First-principles data

When the (100) surface of Hf2Co2In [P4/mbm] (10.6 Å film) is calculated with r²SCAN, the density of states within about 0.2 eV of the Fermi level is 0.638 states/eV per atom.
We ran DFT-LDA on a sheet of WSnS4 [No. 12] (4 layers) and found that its density of states within about 0.2 eV of the Fermi level is 0.353 states/eV per atom.
When the (11-20) surface plane of Ni2CuAl5 [No. 160] (5.6 Å film) is calculated with r²SCAN+rVV10 (remark: doubtful), the density of states within about 0.2 eV of the Fermi level is 0.488 states/eV per atom.
We ran GGA-PBEsol on the (11-20) surface plane of CoPtCu4 [No. 164] (7.8 Å film) and found that its density of states within about 0.2 eV of the Fermi level is 0.714 states/eV per atom, its spin polarisation near the Fermi level is -36.32 % and its largest spin moment on one atom is 1.796 μB.
We ran r²SCAN on the (101) surface plane of Nb4CoAs [No. 124] (3.9 Å film) and found that its density of states within about 0.2 eV of the Fermi level is 0.859 states/eV per atom.
When the (101) surface plane of Co5Si [No. 123] (7.4 Å film) is calculated with r²SCAN, the density of states within about 0.2 eV of the Fermi level is 0.698 states/eV per atom, the spin polarisation near the Fermi level is -53.34 % and the largest spin moment on one atom is 2.122 μB.
We ran r²SCAN on the (100) surface of LaCuAlSi2 [I-4m2] (8.1 Å film) (remark: doubtful) and found that its density of states within about 0.2 eV of the Fermi level is 0.306 states/eV per atom.
When the (110) surface plane of NbRu5Al4 [No. 123] (4.3 Å film) is calculated with GGA-PBEsol, the density of states within about 0.2 eV of the Fermi level is 1.300 states/eV per atom.
When a (010) film of YPt2In (about 9 Å thick (on the ordered crystal's own axes), with Ga for the outermost In) is calculated with r²SCAN, the density of states within about 0.2 eV of the Fermi level is 0.449 states/eV per atom.
We ran r²SCAN+SOC on the (110) surface plane of PtPdCu2 [No. 225] (4.2 Å film) and found that its density of states within about 0.2 eV of the Fermi level is 1.096 states/eV per atom.
When the (10-10) surface plane of Cs2BiF6 [No. 164] (5.6 Å film) is calculated with DFT-LDA (remark: doubtful: the average over energy may be far from the value at the Fermi level itself, and can even change the other way), the density of states within about 0.2 eV of the Fermi level is 0.564 states/eV per atom.
We ran GGA-PBEsol on the (100) surface of La3Mn2N5 [Immm] (5.4 Å film) (remark: not the ground state) and found that its density of states within about 0.2 eV of the Fermi level is 0.438 states/eV per atom, its spin polarisation near the Fermi level is 21.00 % and its largest spin moment on one atom is 2.041 μB.
When the (001) surface plane of YGe [No. 141] (21.3 Å film) is calculated with GGA-PBEsol, the density of states within about 0.2 eV of the Fermi level is 0.668 states/eV per atom.
We ran GGA-PBEsol on the (001) surface of Sc2NO [C2/c] (4.4 Å film) and found that its density of states within about 0.2 eV of the Fermi level is 0.457 states/eV per atom.
We ran HSE on the (101) surface plane of Zr4NbGa3 [No. 140] (9.4 Å film) and found that its density of states within about 0.2 eV of the Fermi level is 0.700 states/eV per atom.
We ran v2-sregTM on the (001) surface plane of Ga2AsSb [No. 4] (10.9 Å film) and found that its density of states within about 0.2 eV of the Fermi level is 0.353 states/eV per atom.
We ran HSE on a (001) film of TaRh (about 11 Å thick ({0001} on the underlying hexagonal axes)) and found that its density of states within about 0.2 eV of the Fermi level is 0.581 states/eV per atom.
We ran WC on the (0001) surface plane of Ru4Rh [No. 164] (21.3 Å film) and found that its density of states within about 0.2 eV of the Fermi level is 1.100 states/eV per atom.
We ran DFT-LDA on the (100) surface plane of Y2IrGe [No. 11] (10.7 Å film) and found that its density of states within about 0.2 eV of the Fermi level is 0.848 states/eV per atom.
When the (11-20) surface plane of SrNiCuSi [No. 160] (8.1 Å film) is calculated with optPBE-vdW, the density of states within about 0.2 eV of the Fermi level is 0.626 states/eV per atom.
We ran r²SCAN+SOC on the (11-20) surface plane of WMo3Ru4 [No. 187] (5.5 Å film) and found that its density of states within about 0.2 eV of the Fermi level is 1.026 states/eV per atom.
We ran GGA-PBEsol on the (110) surface plane of CoNi2B [No. 63] (10.3 Å film) and found that its density of states within about 0.2 eV of the Fermi level is 1.061 states/eV per atom, its spin polarisation near the Fermi level is -54.98 % and its largest spin moment on one atom is 1.606 μB.
We ran r²SCAN on LaPtGe3 [No. 10] (remark: doubtful) and found that its density of states within about 0.2 eV of the Fermi level is 0.316 states/eV per atom.
We ran GGA-PBEsol on the (010) surface of Ti2NbMo3 [Amm2] (4.4 Å film) (remark: doubtful) and found that its density of states within about 0.2 eV of the Fermi level is 1.323 states/eV per atom.